Q: What does DFT-HSE06 give for an isolated sheet of HfSn3Se8?
A: The calculated direct band gap is 1.333 eV.

Q: What does WC give for In2Ga2Al3P7 (R3m)?
A: The heat of formation is -0.40 eV per atom.

Task: estimate the DFT-HSE06 result for VTl2F4 (I4/mmm).
Answer: net spin moment 0.43 μB/atom

Q: What does r²SCAN+D4 give for Xe (Im-3m) (at 1.5 GPa)?
A: The strong-absorption onset (α = 10 μm⁻¹) is 7.855 eV, the optical reflectance for 589 nm light is 5.901 %, the n(589 nm) is 1.642, the k (589 nm) is 0.000, the n(193 nm) is 1.925 and the k (193 nm) is 0.000.
When Xe (solid, Fm-3m) at ambient pressure is measured, the refractive index is 1.485 (at 589 nm, 80 K).

Task: estimate the r²SCAN+SOC result for VTe2 (P63mc).
Answer: calculated E_g 0.00 eV

Q: What does r²SCAN+D3(BJ) give for AgTe2O5 (C2/c)?
A: The density of states within about 0.4 eV of the Fermi energy is 0.244 states/eV per atom.

Q: What does r²SCAN+rVV10 give for C10H14N4NiO10 (P-1)?
A: The maximum local spin moment is 1.677 μB.

Q: What does SevenNet-l3i5 (machine-learned potential) give for ordered Zr0.5Ti0.5O2 (P2/c) ((010) plane strained biaxially by -1%)?
A: The V/N is 10.9 Å³ per atom.

Q: What does DFT-HSE06 give for V2CrTe6 (C2/m)?
A: The net spin moment is 0.57 μB/atom.

Task: estimate the DFT-HSE06 result for ordered Ga0.25Al0.75P0.5Sb0.5 (Amm2) (-2% [001] uniaxial strain).
Answer: calculated direct band gap 1.133 eV, hole effective mass (harmonic mean over directions) 0.226 mₑ, energy relative to the unstrained structure 2.326 meV atom⁻¹ and uniaxial stress σ (positive in tension) -1.484 GPa

Task: estimate the r²SCAN+D3(BJ) result for ordered Si0.5Ge0.125Sn0.375 (P3m1) ((0001) plane strained biaxially by -1.6%).
Answer: V/N 24.9 Å³ per atom

Q: What does DFT-r2SCAN give for FeZn6 (Fm-3m) (+1% biaxial strain in the (111) plane)?
A: The calculated E_g is 0.00 eV.

Task: estimate the SevenNet-l3i5 (machine-learned potential) result for CdTaNi2 (P4/mmm).
Answer: C44 30.67 GPa, Poisson's ratio (Voigt–Reuss–Hill average) 0.411, longitudinal sound speed in the polycrystalline material 3.679 km s⁻¹, transverse elastic wave velocity in the polycrystal 1.430 km s⁻¹ and Debye characteristic temperature from elastic data 195.0 K

Q: What does DFT (LDA) give for UOsB4 (Cmmm) (remark: doubtful: the average over energy may be far from the value at the Fermi level itself, and can even change the other way)?
A: The density of states within about 0.4 eV of the Fermi energy is 0.891 states/eV per atom.

Task: estimate the DFT-r2SCAN result for Th2ZrO6 (P-3m1) (remark: doubtful).
Answer: hole effective mass (harmonic mean over directions) 1.882 mₑ

Task: estimate the DFT-HSE06 result for ordered Mg0.8Zn0.2Se0.2Te0.8 (Cm) ((001) plane strained biaxially by +2.25%).
Answer: electron band mass 0.18 mₑ